DFT results

optB88-vdW//rev-vdW-DF2 run on SiBr2Cl adsorbed on Si-terminated ZrSi2(021) (axes c < a < b) (remark: the same calculation in rev-vdW-DF2 missed its lab check) finished: formation energy with HCl(g), SiH4(g), HBr(g) and H2(g) as reference species = -3.67 eV